DFT results

[PBE+U] monoclinic CoFeGd3 in C2/m: length of lattice vector a = 13.42 Å, unit-cell edge length b = 3.944 Å, c-axis length = 9.790 Å, angle β between the conventional lattice vectors a and c = 113.2 °
[DFT (PBEsol)] rhombohedral AlGaO3 in R3: length of lattice vector a = 4.907 Å, c-axis length = 13.83 Å, ρ = 5.000 g/cm3, ⟨dNN⟩ = 1.881 Å